Computed values

ZrTa2C3 (Immm), (010) surface, 9.1 Å film by r2SCAN → work function 3.29 eV
FePt2Hg (P4/mmm), (110) surface, 8.1 Å film by LDA → work function 4.82 eV